gas-phase dissociation Hf(iPr)(OMe)3 → Hf(OMe)3 + iPr by PBE0-D3(BJ)//ωB97X-D3(BJ) (remark: not checked against measurements) => bond dissociation energy at 0 K 2.82 eV
the gas-phase dissociation GeH2(NH2)2 → GeH2(NH2) + NH2 by PBE0-D3(BJ)//ωB97X-D3(BJ) (remark: not checked against measurements) => bond dissociation energy at 0 K 3.45 eV
the gas-phase dissociation AuMe(CNMe) → Au(CNMe) + CH3, CNMe: methyl isocyanide by CCSD(T)//ωB97X-D3(BJ) (remark: not checked against measurements) => bond dissociation energy at 0 K 3.48 eV
gas-phase dissociation SiH3(NHtBu) → SiH3 + NHtBu by B2GP-PLYP-D3(BJ)//ωB97X-D3(BJ) (remark: not checked against measurements) => bond dissociation energy at 0 K 4.09 eV
the gas-phase dissociation TaClBr3 → TaClBr2 + Br by B2GP-PLYP-D3(BJ)//ωB97X-D3(BJ) (remark: not checked against measurements; a ground state's spin is unsure) => bond dissociation energy at 0 K 3.95 eV
the gas-phase dissociation InCl(NMe3) → InCl + NMe3 by ωB97M-V//ωB97X-D3(BJ) (remark: not checked against measurements) => bond dissociation energy at 0 K 0.59 eV
gas-phase dissociation BCl(NEtMe) → BCl + NEtMe by B2GP-PLYP-D3(BJ)//ωB97X-D3(BJ) (remark: not checked against measurements) => bond dissociation energy at 0 K 3.76 eV
gas-phase dissociation SnH2(tBu) → SnH(tBu) + H by r2SCAN-D4//ωB97X-D3(BJ) (remark: not checked against measurements) => bond dissociation energy at 0 K 2.18 eV